Computed values

* Sr15SiO16(12-32) in R3m: r2SCAN meta-GGA (remark: may be polar) γ_surf 0.73 J m-2
* Ga3PtNi2(001) in P212121, no spin: r2SCAN meta-GGA γ_surf 1.35 J m-2
* Co6AlGe in P4/mmm, (113) surface: r2SCAN meta-GGA γ_surf 2.16 J m-2
* Sb3AsS4Br4 in P1, (10-2) surface: r²SCAN+rVV10 γ_surf 0.24 J m-2
* LuLaCaO2F4(01-12) in P3m1: r2SCAN meta-GGA γ_surf 0.68 J m-2
* BeAl2C2 in P-4m2, (100) surface: r2SCAN meta-GGA (remark: may be polar) γ_surf 2.31 J m-2
* Ni2Pd4Pt3 in I4mm, (109) surface: r2SCAN meta-GGA γ_surf 1.68 J m-2
* Rh4ZnO8(311) in Imm2: r2SCAN meta-GGA γ_surf 1.25 J m-2
* Sc2GeTe(10-14) in R-3m: r2SCAN meta-GGA γ_surf 0.66 J m-2
* Sn6Cu3Ir8Zr7Sc3Li4Sb4(010) in Pm: r2SCAN meta-GGA (remark: may be polar) γ_surf 1.58 J m-2
* calcite-type gallium orthoborate(01-18): r2SCAN meta-GGA γ_surf 1.15 J m-2
* vacancy-ordered double perovskite cesium hexaiodotitanate(110): r2SCAN meta-GGA γ_surf 0.09 J m-2